Computed values

## tetragonal AlSb in I-4m2, No. 119
LDA results
remark: doubtful: it includes the strain energy of another functional's geometry
energy relative to the zinc blende structure: 189.9 meV/atom

## SrNiOTe in Cmcm, at 4 GPa
PBEsol results
remark: doubtful: the average over energy may be far from the value at the Fermi level itself, and can even change the other way
density of states within about 0.2 eV of the Fermi level: 0.350 states/eV per atom